{"formula": "intermetallic LaAg₂Pb₂", "sg": "I4/mmm", "xc": "LDA", "remark": "doubtful: it includes the strain energy of another functional's geometry", "energy of formation [eV/atom]": -0.23}
{"formula": "intermetallic ZrTa₆Nb₂", "sg": "P3̄m1", "xc": "SCAN+rVV10", "density of states within about 0.2 eV of the Fermi level [states/eV per atom]": 1.304}
{"formula": "intermetallic TiMoRu₂", "sg": "P4/mmm", "case": "ε_biax = +0.8% in the (100) plane", "xc": "PBEsol", "remark": "doubtful: the average over energy may be far from the value at the Fermi level itself, and can even change the other way", "density of states within about 0.2 eV of the Fermi level [states/eV per atom]": 0.757}
{"formula": "barium metaniobate", "sg": "Pmma", "case": "ε_biax = +1.2% in the (001) plane", "xc": "PBEsol", "remark": "doubtful", "hole mass (harmonic mean over directions) [m_e]": 2.226}
{"formula": "intermetallic Rh₄CuZnGa₂", "sg": "P4/mmm", "case": "P4/mmm ordered phase, 67% dissimilar pairs", "xc": "SOGGA", "calculated band gap [eV]": 0.00}
{"formula": "MgCuAs", "sg": "I41md", "xc": "MACE-MPA-0 (machine-learned potential)", "elastic constant C11 [GPa]": 94.13, "elastic constant C12 [GPa]": 46.01, "elastic constant C13 [GPa]": 62.64, "elastic constant C33 [GPa]": 123.1, "elastic constant C44 [GPa]": -2.36}
{"formula": "intermetallic CrMn₂Co", "sg": "Fm3̄m", "case": "ε_biax = +2.4% in the (110) plane", "xc": "PBEsol", "remark": "doubtful", "orbital moment of the most magnetic element [μB]": 0.013, "energy relative to the unstrained cell [meV/atom]": 14.13, "mean in-plane stress, positive in tension [GPa]": 8.185}
{"formula": "Ba2Bi2O5", "sg": "P21/c", "xc": "PBEsol", "energy of formation [eV/atom]": -2.02}
{"formula": "ScInTe₃ (scandium indium telluride)", "sg": "Cmc2₁", "case": "uniaxial strain ∥ [100]: -4.5%, transverse dimensions constant", "xc": "rev-vdW-DF2", "remark": "doubtful: the gap is so narrow that the bands may be crossed or inverted", "calculated band gap [eV]": 0.05}
{"formula": "C20H8N2S4", "sg": "P21", "case": "at 4.5 GPa", "xc": "rVV10", "remark": "without LO-TO splitting", "top optical phonon [cm-1]": 3227}
{"formula": "ZnPbTi₄N₂ (zinc lead titanium nitride)", "sg": "P6̄m2", "xc": "HSE06", "density of states within about 0.2 eV of the Fermi level [states/eV per atom]": 0.430}
{"formula": "Pb2SnHf3O9", "sg": "Cmmm", "xc": "r2SCAN", "calculated band gap [eV]": 2.58}
{"formula": "Ca₄BiTe₂Br", "sg": "P2", "xc": "HSE06", "calculated band gap [eV]": 1.67}
{"formula": "magnetite (iron(II,III) oxide)", "case": "uniaxial strain ∥ [110]: +2%, transverse dimensions constant", "xc": "r2SCAN", "density of states within about 0.4 eV of the Fermi level [states/eV per atom]": 0.425, "spin polarisation near the Fermi level [%]": -65.66, "largest spin moment on one atom [μB]": 3.843, "energy relative to the unstrained cell [meV/atom]": 0.055, "uniaxial stress, positive in tension [GPa]": 4.083, "experiment": "unstrained Fe3O4 (Fd-3m): ordered moment 3.82 μB (for Fe, A site, polarized neutron diffraction)"}
{"formula": "BaRhSi (barium rhodium silicide)", "sg": "P2₁3", "case": "under biaxial strain of -3% in the (110) plane, other dimensions fixed", "xc": "r2SCAN", "calculated band gap [eV]": 0.00}
{"formula": "InSnBi", "sg": "Pnma", "xc": "r2SCAN", "volume [Å³/atom]": 29.4}
{"formula": "intermetallic FeIr₃", "sg": "P6₃/mmc", "case": "lattice fixed to that of WIr₃", "xc": "HSE06", "calculated band gap [eV]": 0.00}
{"formula": "carbon dioxide", "sg": "P4₂/mnm", "case": "at p = 4 GPa", "xc": "LDA", "lowest optical phonon at the zone centre (negative if imaginary) [cm⁻¹]": 158.9}
{"formula": "NbPt₂Se₆ (niobium platinum selenide)", "sg": "C2/m", "xc": "rSCAN", "remark": "doubtful: it includes the strain energy of another functional's geometry", "energy of formation [eV/atom]": -0.52}
{"formula": "Pb₃CdSe₄ (lead cadmium selenide)", "sg": "Amm2", "case": "at p = 3 GPa", "xc": "r²SCAN+rVV10", "calculated band gap [eV]": 0.53}
{"formula": "SnH₂F₂", "sg": "C2/c", "case": "at p = 2 GPa", "xc": "rev-vdW-DF2", "remark": "doubtful: it relaxed to a cell whose proportions differ from the given one's by over 8%", "calculated smallest direct gap [eV]": 5.096}
{"formula": "intermetallic Pt₂Al₃", "sg": "P6₃/mmc", "case": "at p = 3 GPa", "xc": "PET-OMat-S (machine-learned potential)", "volume [Å³/atom]": 17.0}
{"formula": "In2Al5Sb6As", "sg": "R3m", "xc": "LAK", "energy of formation [eV/atom]": -0.26}
{"formula": "Sr₆TaS₈ (strontium tantalum sulfide)", "sg": "Fm3̄m", "xc": "PBEsol", "density of states within about 0.4 eV of the Fermi level [states/eV per atom]": 0.419}